[r2SCAN meta-GGA] monoclinic HfO2 (space group P21/c), P on Hf's site, charge +1 (remark: such values missed their lab check): initial-state chemical shift of the oxygen 1s binding energy for one atom 3.4 Å from the centre of the defect, referenced to the perfect lattice = 0.19 eV, oxygen 1s initial-state core-level shift (CLS) in binding energy with respect to the pristine crystal, for the one atom with the lower value among 2 inequivalent types 3.5 Å from the center of the defect = 0.10 eV, initial-state O 1s core-level binding energy shift relative to the pristine crystal for an atom 3.5 Å from the defect center (higher value of 2 inequivalent site types at that distance) = 0.29 eV
[r2SCAN meta-GGA] α-quartz SiO2 (space group P3221), S on O's site next to interstitial O, charge 0 (remark: such values missed their lab check): initial-state chemical shift of the oxygen 1s binding energy for one atom 1.7 Å from the centre of the defect, referenced to the perfect lattice = 0.58 eV, initial-state chemical shift of the oxygen 1s binding energy for one atom 2.8 Å from the centre of the defect, referenced to the perfect lattice = 0.08 eV, initial-state chemical shift of the oxygen 1s binding energy for one atom 2.9 Å from the centre of the defect, referenced to the perfect lattice = -0.05 eV, oxygen 1s initial-state core-level shift (CLS) in binding energy with respect to the pristine crystal, for the one atom with the lower value among 2 inequivalent types 3.0 Å from the center of the defect = -0.09 eV, initial-state O 1s core-level binding energy shift relative to the pristine crystal for an atom 3.0 Å from the defect center (higher value of 2 inequivalent site types at that distance) = 0.15 eV, O 1s BE(defective) − BE(pristine), initial state only, 2-atom mean for the lower-valued of 2 kinds of site at 3.1 Å from the defect centre = 0.04 eV
[r2SCAN meta-GGA] ordered Hf0.5Zr0.5O2 (space group No. 7), Al_Hf–H_i pair, polar orthorhombic phase, Hf and Zr in alternate (001) planes, charge -2 (remark: such values missed their lab check): initial-state chemical shift of the oxygen 1s binding energy for one atom 1.4 Å from the centre of the defect, referenced to the perfect lattice = -0.44 eV, initial-state chemical shift of the oxygen 1s binding energy for one atom 1.6 Å from the centre of the defect, referenced to the perfect lattice = -0.28 eV, initial-state chemical shift of the oxygen 1s binding energy for one atom 2.3 Å from the centre of the defect, referenced to the perfect lattice = -0.78 eV, initial-state chemical shift of the oxygen 1s binding energy for one atom 2.4 Å from the centre of the defect, referenced to the perfect lattice = -0.12 eV, initial-state chemical shift of the oxygen 1s binding energy for one atom 2.6 Å from the centre of the defect, referenced to the perfect lattice = -0.43 eV, initial-state chemical shift of the oxygen 1s binding energy for one atom 3.0 Å from the centre of the defect, referenced to the perfect lattice = -0.19 eV